an N dangling bond (backed by three Ga) with S in place of the N near the interface of SiO2 on the polar faces of Al0.25Ga0.75N, 1.1 Å into the Al0.25Ga0.75N from interface 2, the N face, (000-1), of Al0.25Ga0.75N against SiO2; HISS (remark: one site in one model; a metastable level in HSE06; the defect moves or rebonds away from this site; the same calculation in HSE06 missed its lab check); thermodynamic charge-state transition energy (+2/+1) from the valence band top of Al0.25Ga0.75N: 2.06 eV
interstitial H near the Al2O3/Al0.25Ga0.75N(0001) interface, in a-Al2O3, 2.1 Å from interface 2 with the N face (000-1) of Al0.25Ga0.75N, relaxed with 1 O bond(s) at charge +1 and 2 Al bond(s) at charge -1; DFT (r2SCAN) (remark: one site in one model; its depth differs with its charge; the same calculation in HSE06 missed its lab check); thermodynamic charge-state transition energy (+1/-1) from the valence band top of Al0.25Ga0.75N: 2.17 eV